## cubic perovskite AgMgF3 in Pm-3m
HSE06 hybrid DFT results
calculated Eg: 4.24 eV

## La₂SnCl₂ in R3̄m, No. 166
r²SCAN+rVV10 results
formation energy from the elements: -1.91 eV/atom

## RbWN₂ in Fd3̄m, No. 227
r2SCAN meta-GGA results
calculated Eg: 0.00 eV

## Li₃Sc₃Nb₂C₄ in R3̄m, No. 166
PBEsol, from the elastic constants results
polycrystalline longitudinal sound velocity: 5.39 km/s
polycrystalline shear wave velocity vs: 3.24 km/s
Debye characteristic temperature from elastic data: 351 K